| Crystal | Case | Functional | Pull-back force on TiCl at 13.32 fs [eV/Å] | Pull-back force on TiCl at 24.46 fs [eV/Å] | Pull-back force on TiCl at 39.51 fs [eV/Å] | Pull-back force on TiCl at 59.11 fs [eV/Å] | Pull-back force on TiCl at 84.37 fs [eV/Å] | Pull-back force on TiCl at 118.05 fs [eV/Å] |
|---|---|---|---|---|---|---|---|---|
| TiN (100) (bare starting surface, added chlorine coverage 2.8 nm⁻²) | recoil ejection of TiCl from the surface, kick along the outward normal to the group TiCl as a whole, which has 5 Ti-N bonds to the surface and whose Ti lies 2.31 Å below the highest atom, 0.71 nm² cell at 0 K, one trajectory after a recoil of 8.573 eV | r2SCAN molecular dynamics | 3.04 | 4.19 | 3.83 | 2.55 | 1.48 | 0.76 |